{"formula": "SnAs", "case": "(10-10) film, about 10 Å thick, with Au for the outermost As", "xc": "PBEsol", "work function Φ [eV]": 4.34}
{"formula": "Ga3Al2N2SbP2", "sg": "Cm, no. 8", "xc": "PET-OMat-S (machine-learned potential)", "bulk modulus [GPa]": 90}
{"formula": "BaPb4Te5", "sg": "Immm", "xc": "TPSSh", "computed E_gap [eV]": 1.66}
{"formula": "Hg5SeTe4", "sg": "I-4", "xc": "Stillinger-Weber (force field)", "elastic stiffness coefficient c44 [GPa]": 18.39, "Hill-averaged Poisson ratio": 0.346, "polycrystalline longitudinal sound velocity [km/s]": 2.809, "shear sound speed (polycrystalline) [km/s]": 1.363, "Debye temperature (elastic) [K]": 142.9}
{"formula": "Ta3W2C5", "sg": "Immm, no. 71", "case": "(010) slab, thickness t = 8.8 Å", "xc": "HSE06", "remark": "doubtful: it includes the strain energy of another functional's geometry", "surface energy γ [J/m2]": 1.37}
{"formula": "pseudowollastonite-type SrSiO3", "case": "gold atom occupying a silicon lattice site (AuSi) (site 2 of 2), site fraction 1/6", "xc": "PBEsol+U", "net spin magnetisation per cell [Bohr magnetons]": 1, "maximum local spin moment [Bohr magnetons]": 0.329}
{"formula": "Ta2Se", "sg": "P4/nmm", "case": "sheet, 1 layer", "xc": "r2SCAN+D3(BJ)", "work function Φ [eV]": 3.66}
{"formula": "half-Heusler ZrPdGe", "sg": "F-43m, no. 216", "xc": "DD-r2SCANH", "computed maximum gap around the Fermi energy [eV]": 0.939, "computed highest occupied to lowest unoccupied eigenvalue gap [eV]": 0.939}
{"formula": "SmTlS2", "sg": "R-3m, no. 166", "case": "(11-20) slab, thickness t = 4.1 Å", "xc": "HSE12", "magnetic moment [μ_B/atom]": 1.25}
{"formula": "Fe5Pt4Pd", "sg": "P2/m", "case": "(110) surface, 4.6 Å film", "xc": "HSE12s", "work function Φ [eV]": 4.84}
{"formula": "WCu4Al3", "case": "(110) film, about 8 Å thick, with Ir for the outermost Al", "xc": "HSE06", "computed E_gap [eV]": 0.00}
{"formula": "Zr5Zn2Sn", "sg": "Fmmm, no. 69", "case": "neutral zirconium-site vacancy (VZr) (11-fold site), 32-atom cell, chemical potentials of the pure elements", "xc": "r2SCAN", "remark": "doubtful: it includes the strain energy of another functional's geometry", "defect formation energy [eV]": 2.07}
{"formula": "Zr2VFe3", "sg": "R-3m, no. 166", "case": "tantalum atom occupying a zirconium lattice site (Ta_Zr), site fraction 1/8", "xc": "r2SCAN", "remark": "doubtful", "DOS within ~0.4 eV of EF [states/eV per atom]": 0.798, "spin polarization near the Fermi level [%]": 20.13, "net spin magnetisation per cell [Bohr magnetons]": 16.42, "maximum local spin moment [Bohr magnetons]": 2.451}
{"formula": "KO2Cl", "sg": "Cmcm, no. 63", "case": "selenium atom occupying a chlorine lattice site (SeCl), site fraction 1/8", "xc": "HSE06", "remark": "doubtful: the result may have an error that comes from the set-up or the analysis", "maximum local spin moment [Bohr magnetons]": 0.178}
{"formula": "MnFe4CoNi2", "sg": "P2/m", "case": "neutral Mn-on-Co antisite, 32-atom cell", "xc": "r2SCAN", "DOS within ~0.4 eV of EF [states/eV per atom]": 0.852, "spin polarization near the Fermi level [%]": -49.95, "net spin magnetisation per cell [Bohr magnetons]": 68.77, "maximum local spin moment [Bohr magnetons]": 3.209}
{"formula": "InAlS2Se", "sg": "Cmc21, no. 36", "case": "ultrathin sheet, 2 layers thick", "xc": "PET-OMAD-S+D3(BJ) (machine-learned potential)", "energy of cleavage [J/m2]": 0.48}